reaction 6 Al(C2H5)3(g) + 1/2 [ScCl3]2(g) → Al3Sc(s) + 3 Al(C2H5)2Cl(g) + 12 C2H4(g) + 6 H2(g) by r2SCAN+rVV10//rev-vdW-DF2 (remark: this method missed its lab check, putting depositions too far uphill) => ΔE_elec of reaction 11.77 eV, free energy change of the reaction at 200 °C, 1 bar of each gas 1.27 eV, free energy change of the reaction at 300 °C, 1 bar of each gas -0.57 eV, free energy change of the reaction at 400 °C, 1 bar of each gas -2.39 eV